DFT results

Crystal & System & Functional & Remark & Result \\
\hline
pair of neutral Nb and Hg atoms in vacuum & lowest electronic state found, relative to the separate atoms & scalar-relativistic ωB97M-V & not checked against measurements & pair interaction energy at an interatomic distance of 0.8 Å 716.5 eV; pair interaction energy at an interatomic distance of 0.9 Å 434.6 eV; pair interaction energy at an interatomic distance of 1 Å 270.5 eV; pair interaction energy at an interatomic distance of 1.1 Å 172.6 eV; pair interaction energy at an interatomic distance of 1.2 Å 112.4 eV; pair interaction energy at an interatomic distance of 1.3 Å 74.45 eV \\
pair of neutral Se and Cs atoms in vacuum & lowest electronic state found, relative to the separate atoms & scalar-relativistic MP2 & not checked against measurements & pair interaction energy at an interatomic distance of 0.7 Å 921.2 eV; pair interaction energy at an interatomic distance of 0.8 Å 560.0 eV; pair interaction energy at an interatomic distance of 0.9 Å 352.0 eV; pair interaction energy at an interatomic distance of 1 Å 230.9 eV; pair interaction energy at an interatomic distance of 1.1 Å 156.3 eV; pair interaction energy at an interatomic distance of 1.2 Å 107.2 eV \\
pair of neutral Ca and Pt atoms in vacuum & lowest electronic state found, relative to the separate atoms & scalar-relativistic r²SCAN & not checked against measurements; lacks spin-orbit coupling, which matters here & pair interaction energy at an interatomic distance of 1 Å 143.6 eV; pair interaction energy at an interatomic distance of 1.1 Å 88.81 eV; pair interaction energy at an interatomic distance of 1.2 Å 54.60 eV; pair interaction energy at an interatomic distance of 1.3 Å 32.80 eV; pair interaction energy at an interatomic distance of 1.4 Å 18.86 eV; pair interaction energy at an interatomic distance of 1.5 Å 9.993 eV \\
pair of neutral Si and Zn atoms in vacuum & lowest electronic state found, relative to the separate atoms & scalar-relativistic CCSD(T) & not checked against measurements & pair interaction energy at an interatomic distance of 1.1 Å 40.13 eV; pair interaction energy at an interatomic distance of 1.2 Å 26.72 eV; pair interaction energy at an interatomic distance of 1.3 Å 17.90 eV; pair interaction energy at an interatomic distance of 1.4 Å 11.87 eV; pair interaction energy at an interatomic distance of 1.5 Å 7.697 eV; pair interaction energy at an interatomic distance of 1.6 Å 4.793 eV \\
pair of neutral Tc and Ba atoms in vacuum & lowest electronic state found, relative to the separate atoms & scalar-relativistic CCSD(T) & not checked against measurements & pair interaction energy at an interatomic distance of 0.35 Å 8940.8 eV; pair interaction energy at an interatomic distance of 0.4 Å 6173.7 eV; pair interaction energy at an interatomic distance of 0.45 Å 4457.3 eV; pair interaction energy at an interatomic distance of 0.5 Å 3306.6 eV; pair interaction energy at an interatomic distance of 0.7 Å 1088.7 eV; pair interaction energy at an interatomic distance of 0.8 Å 661.8 eV \\
an isolated pair of neutral Rb and Re atoms & lowest electronic state found, relative to the separate atoms & scalar-relativistic PBE0 & not checked against measurements; lacks spin-orbit coupling, which matters here & pair interaction energy at an interatomic distance of 3 Å -0.187 eV \\
pair of neutral Ca and Tl atoms in vacuum & lowest electronic state found, relative to the separate atoms & scalar-relativistic ωB97M-V & not checked against measurements; lacks spin-orbit coupling, which matters here & pair interaction energy at an interatomic distance of 2.8 Å -0.007 eV \\
an isolated pair of neutral Ba and W atoms & lowest electronic state found, relative to the separate atoms & scalar-relativistic MP2 & not checked against measurements; lacks spin-orbit coupling, which matters here; less sure, as one determinant describes the pair poorly & pair interaction energy at an interatomic distance of 2 Å 2.155 eV; pair interaction energy at an interatomic distance of 2.2 Å 0.589 eV; pair interaction energy at an interatomic distance of 2.4 Å -0.234 eV; pair interaction energy at an interatomic distance of 2.6 Å -0.561 eV \\
pair of neutral F and Ti atoms in vacuum & lowest electronic state found, relative to the separate atoms & scalar-relativistic CCSD(T) & not checked against measurements & pair interaction energy at an interatomic distance of 0.125 Å 9890.9 eV; pair interaction energy at an interatomic distance of 0.15 Å 7226.1 eV; pair interaction energy at an interatomic distance of 0.2 Å 4167.6 eV; pair interaction energy at an interatomic distance of 0.25 Å 2593.6 eV; pair interaction energy at an interatomic distance of 0.3 Å 1723.3 eV; pair interaction energy at an interatomic distance of 0.35 Å 1210.8 eV \\
pair of neutral Au and Tl atoms in vacuum & lowest electronic state found, relative to the separate atoms & scalar-relativistic Hartree-Fock & not checked against measurements & pair interaction energy at an interatomic distance of 1 Å 395.7 eV; pair interaction energy at an interatomic distance of 1.1 Å 256.6 eV \\
pair of neutral Li and Ar atoms in vacuum & lowest electronic state found, relative to the separate atoms & scalar-relativistic LDA & not checked against measurements & pair interaction energy at an interatomic distance of 0.25 Å 906.4 eV; pair interaction energy at an interatomic distance of 0.3 Å 629.1 eV; pair interaction energy at an interatomic distance of 0.35 Å 446.3 eV; pair interaction energy at an interatomic distance of 0.4 Å 322.6 eV; pair interaction energy at an interatomic distance of 0.45 Å 238.0 eV; pair interaction energy at an interatomic distance of 0.5 Å 179.4 eV \\
an isolated pair of neutral S and Ca atoms & lowest electronic state found, relative to the separate atoms & scalar-relativistic MP2 & not checked against measurements & pair interaction energy at an interatomic distance of 1 Å 81.33 eV; pair interaction energy at an interatomic distance of 1.1 Å 51.93 eV; pair interaction energy at an interatomic distance of 1.2 Å 34.10 eV; pair interaction energy at an interatomic distance of 1.4 Å 15.98 eV; pair interaction energy at an interatomic distance of 1.5 Å 10.23 eV; pair interaction energy at an interatomic distance of 1.6 Å 5.806 eV \\
pair of neutral S and Tl atoms in vacuum & lowest electronic state found, relative to the separate atoms & scalar-relativistic ωB97M-V & not checked against measurements; lacks spin-orbit coupling, which matters here & pair interaction energy at an interatomic distance of 1 Å 147.2 eV; pair interaction energy at an interatomic distance of 1.1 Å 94.63 eV; pair interaction energy at an interatomic distance of 1.2 Å 61.52 eV; pair interaction energy at an interatomic distance of 1.3 Å 39.87 eV; pair interaction energy at an interatomic distance of 1.4 Å 25.34 eV; pair interaction energy at an interatomic distance of 1.5 Å 15.48 eV \\
pair of neutral C and Rb atoms in vacuum & lowest electronic state found, relative to the separate atoms & scalar-relativistic CCSD(T) & not checked against measurements & pair interaction energy at an interatomic distance of 0.9 Å 73.01 eV; pair interaction energy at an interatomic distance of 1 Å 45.44 eV; pair interaction energy at an interatomic distance of 1.1 Å 28.51 eV; pair interaction energy at an interatomic distance of 1.2 Å 18.18 eV; pair interaction energy at an interatomic distance of 1.3 Å 11.85 eV; pair interaction energy at an interatomic distance of 1.4 Å 7.889 eV \\
Br + Br system (two neutral atoms in free space) & lowest electronic state found, relative to the separate atoms & scalar-relativistic r²SCAN & not checked against measurements & pair interaction energy at an interatomic distance of 0.3 Å 7900.9 eV; pair interaction energy at an interatomic distance of 0.35 Å 5321.2 eV; pair interaction energy at an interatomic distance of 0.4 Å 3713.8 eV; pair interaction energy at an interatomic distance of 0.45 Å 2646.0 eV; pair interaction energy at an interatomic distance of 0.5 Å 1948.7 eV; pair interaction energy at an interatomic distance of 0.6 Å 1097.7 eV \\
pair of neutral Si and Mo atoms in vacuum & lowest electronic state found, relative to the separate atoms & scalar-relativistic Hartree-Fock & not checked against measurements & pair interaction energy at an interatomic distance of 0.5 Å 1135.8 eV; pair interaction energy at an interatomic distance of 0.6 Å 644.1 eV; pair interaction energy at an interatomic distance of 0.7 Å 398.2 eV; pair interaction energy at an interatomic distance of 0.8 Å 258.2 eV; pair interaction energy at an interatomic distance of 0.9 Å 169.4 eV; pair interaction energy at an interatomic distance of 1 Å 110.6 eV \\
pair of neutral N and Cs atoms in vacuum & lowest electronic state found, relative to the separate atoms & scalar-relativistic Hartree-Fock & not checked against measurements & pair interaction energy at an interatomic distance of 1.1 Å 46.54 eV; pair interaction energy at an interatomic distance of 1.2 Å 29.20 eV; pair interaction energy at an interatomic distance of 1.3 Å 18.66 eV; pair interaction energy at an interatomic distance of 1.4 Å 12.36 eV; pair interaction energy at an interatomic distance of 1.5 Å 8.650 eV; pair interaction energy at an interatomic distance of 1.6 Å 6.454 eV \\
an isolated pair of neutral Mn and Xe atoms & lowest electronic state found, relative to the separate atoms & scalar-relativistic r²SCAN & not checked against measurements & pair interaction energy at an interatomic distance of 1.3 Å 51.00 eV; pair interaction energy at an interatomic distance of 1.4 Å 34.72 eV; pair interaction energy at an interatomic distance of 1.5 Å 23.96 eV; pair interaction energy at an interatomic distance of 1.6 Å 16.76 eV; pair interaction energy at an interatomic distance of 1.8 Å 8.418 eV; pair interaction energy at an interatomic distance of 2 Å 4.205 eV \\
an isolated pair of neutral Zn and Se atoms & lowest electronic state found, relative to the separate atoms & scalar-relativistic LDA & not checked against measurements & pair interaction energy at an interatomic distance of 1.2 Å 37.51 eV; pair interaction energy at an interatomic distance of 1.3 Å 22.79 eV; pair interaction energy at an interatomic distance of 1.4 Å 13.36 eV; pair interaction energy at an interatomic distance of 1.5 Å 7.275 eV; pair interaction energy at an interatomic distance of 1.6 Å 3.365 eV; pair interaction energy at an interatomic distance of 1.8 Å -0.594 eV \\
pair of neutral Ni and Mo atoms in vacuum & lowest electronic state found, relative to the separate atoms & scalar-relativistic LDA & not checked against measurements & pair interaction energy at an interatomic distance of 2 Å -3.182 eV; pair interaction energy at an interatomic distance of 2.2 Å -3.133 eV \\
an isolated pair of neutral C and W atoms & lowest electronic state found, relative to the separate atoms & scalar-relativistic ωB97M-V & not checked against measurements; lacks spin-orbit coupling, which matters here & pair interaction energy at an interatomic distance of 1.4 Å -1.743 eV; pair interaction energy at an interatomic distance of 1.5 Å -3.848 eV \\
pair of neutral He and Sb atoms in vacuum & lowest electronic state found, relative to the separate atoms & scalar-relativistic PBE0 & not checked against measurements & pair interaction energy at an interatomic distance of 0.35 Å 615.1 eV; pair interaction energy at an interatomic distance of 0.4 Å 436.9 eV; pair interaction energy at an interatomic distance of 0.45 Å 319.9 eV; pair interaction energy at an interatomic distance of 0.5 Å 240.9 eV; pair interaction energy at an interatomic distance of 0.6 Å 145.5 eV; pair interaction energy at an interatomic distance of 0.7 Å 91.54 eV \\
pair of neutral Cs and Hg atoms in vacuum & lowest electronic state found, relative to the separate atoms & scalar-relativistic CCSD(T) & not checked against measurements & pair interaction energy at an interatomic distance of 1.6 Å 34.79 eV; pair interaction energy at an interatomic distance of 1.8 Å 17.74 eV; pair interaction energy at an interatomic distance of 2 Å 9.561 eV; pair interaction energy at an interatomic distance of 2.2 Å 5.414 eV; pair interaction energy at an interatomic distance of 2.4 Å 3.190 eV; pair interaction energy at an interatomic distance of 2.6 Å 1.929 eV \\
pair of neutral P and Cs atoms in vacuum & lowest electronic state found, relative to the separate atoms & scalar-relativistic ωB97M-V & not checked against measurements & pair interaction energy at an interatomic distance of 1.2 Å 77.24 eV; pair interaction energy at an interatomic distance of 1.3 Å 52.51 eV; pair interaction energy at an interatomic distance of 1.4 Å 35.18 eV; pair interaction energy at an interatomic distance of 1.5 Å 23.26 eV; pair interaction energy at an interatomic distance of 1.6 Å 15.20 eV; pair interaction energy at an interatomic distance of 1.8 Å 6.196 eV \\